Computed values

Task: estimate the RPBE//rev-vdW-DF2 result for MoO(OH)* + H* → MoO* + H2O* on Mo(321) (remark: only an estimate, as no saddle converged).
Answer: reaction barrier referenced to the separately adsorbed reactants 1.32 eV

Q: What does r²SCAN+rVV10//rev-vdW-DF2 give for CH3C(O)2CHC(CH)O* + O* → CH3C(O)2CHC(C)O* + OH* on Ru(10-11) (remark: the same calculation in rev-vdW-DF2 missed its lab check)?
A: The reaction barrier referenced to the separately adsorbed reactants is 1.65 eV.

Q: What does RPBE//rev-vdW-DF2 give for the reaction of adsorbed cyclo[CCH2CH2CHCHCH2CH2CH] with adsorbed O to adsorbed cyclo[CCH2CH2CHCHCHCH2CH] and OH on Rh(211) (remark: a lower path, on which other bonds change too, may exist)?
A: The reaction barrier referenced to the separately adsorbed reactants is 1.81 eV.

Q: What does optB88-vdW//rev-vdW-DF2 give for the Al(C2H5)3* + Ti(CH3)Cl3* ⟶ Al(C2H5)3Cl* + Ti(CH3)Cl2* step at the Al-terminated γ-TiAl (110) slab (remark: the same calculation in rev-vdW-DF2 missed its lab check; the saddle is only one stage's, and another may be higher; DFT didn't follow the whole path)?
A: The reaction barrier referenced to the separately adsorbed reactants is 0.60 eV.

Task: estimate the RPBE//rev-vdW-DF2 result for the reaction SiCH3* + H* → CH4* + Si* on Si-terminated tetragonal WSi2(112).
Answer: reaction barrier referenced to the separately adsorbed reactants 2.24 eV

Q: What does RPBE//rev-vdW-DF2 give for CH3CH2C(O)CHCHCHCH* + O* → CH3CHC(O)CHCHCHCH* + OH* on Ir(111) (remark: the barrier may be too low, as DFT didn't follow the whole path)?
A: The reaction barrier referenced to the separately adsorbed reactants is 1.04 eV.

Task: estimate the RPBE//rev-vdW-DF2 result for the reaction H2O* + Cl* → HCl* + OH* on Si-terminated MnP-type RhSi(011) (axes b < a < c) (remark: a lower minimum lies just before the saddle).
Answer: reaction barrier referenced to the separately adsorbed reactants 0.57 eV

Task: estimate the rev-vdW-DF2 result for the reaction TiBr4* + H* → TiBr3* + HBr* on Si-terminated C49-TiSi2(021) (axes a < c < b) (remark: this method missed its lab check; probably too high; only an estimate, as no saddle converged).
Answer: reaction barrier referenced to the separately adsorbed reactants 0.72 eV

Q: What does optB88-vdW//rev-vdW-DF2 give for CH2CH* + O* → CH2C* + OH* on Cu(111) (remark: the same calculation in rev-vdW-DF2 missed its lab check)?
A: The reaction barrier referenced to the separately adsorbed reactants is 0.96 eV.

Task: estimate the r²SCAN+rVV10//rev-vdW-DF2 result for the reaction Ti(N(CH3)2)4* + H* → Ti(N(CH3)2)3* + HN(CH3)2* on Al-terminated Al3Ti(110) (remark: the same calculation in rev-vdW-DF2 missed its lab check; may include the slab's own magnetism; only an estimate, as no saddle converged).
Answer: reaction barrier referenced to the separately adsorbed reactants 0.98 eV

Q: What does RPBE//rev-vdW-DF2 give for Nb(CH3)3Cl2* + SiI3* → Nb(CH3)3Cl* + SiClI3* on NbSi2(10-12) (Si termination) (remark: only an estimate, as no saddle converged)?
A: The reaction barrier referenced to the separately adsorbed reactants is 1.19 eV.

Q: What does optB88-vdW//rev-vdW-DF2 give for the step in which adsorbed NH2 and adsorbed O react to give adsorbed NH and adsorbed OH on Co/Si-terminated CoSi2(110) (remark: the same calculation in rev-vdW-DF2 missed its lab check)?
A: The reaction barrier referenced to the separately adsorbed reactants is 0.70 eV.